Computed values

Task: estimate the r²SCAN result for Y₂Al₃Si (Pmm2, No. 25).
Answer: absorption cross section per unit volume of a small sphere in water from 400 to 700 nm 14 μm²/μm³ and absorption cross section per unit volume of a small sphere in water from 700 to 1350 nm 4.5 μm²/μm³

Q: What does r²SCAN+U give for Co₂MnPaO₆ (P1, No. 1)?
A: The n-type DOS effective mass is 5.3 m_e, the CB effective density of states at 300 K is 3.1e+20 per cm³, the energy distance to the next-lowest conduction band with the same spin orientation is 0.99 eV, the separation between E_c↑ and E_c↓ is 1.06 eV, the hole effective mass is 2.0 m_e and the valence band DOS mass is 1.3 m_e.

Task: estimate the r²SCAN+rVV10 result for S (Fddd, No. 70).
Answer: n-type DOS effective mass 1.6 m_e, CB effective density of states at 300 K 5.2e+19 per cm³, spacing of the two lowest CBs 0.25 eV, hole effective mass 1.0 m_e, valence band DOS mass 1.0 m_e and effective DOS N_v (T = 300 K) 2.6e+19 per cm³

Task: estimate the r²SCAN result for Y5Pt2Au2 (Cmce).
Answer: density of states at the Fermi level with spin-orbit coupling 0.75 per eV per atom